Formula	Symmetry	Case	Method	Remark	Activation energy for net-transport (non-tracer) diffusion of Nb in the basal plane at 300 °C [eV]	Base-10 logarithm of the in-plane (basal) diffusion coefficient of Nb for net transport rather than tracer motion, in cm²/s, at 100 °C	Base-10 logarithm of the in-plane (basal) diffusion coefficient of Nb for net transport rather than tracer motion, in cm²/s, at 300 °C	Base-10 logarithm of the in-plane (basal) diffusion coefficient of Nb for net transport rather than tracer motion, in cm²/s, at 400 °C
Al3Nb	I4/mmm	0.2 at.% excess Nb, D022 structure	PBEsol + transition-state theory with r2SCAN vibrations	the same calculation in r2SCAN missed its lab check on diffusion in compounds; leaves out a mechanism that could be faster; a lower path may exist	2.53	-38.3	-26.4	-23.1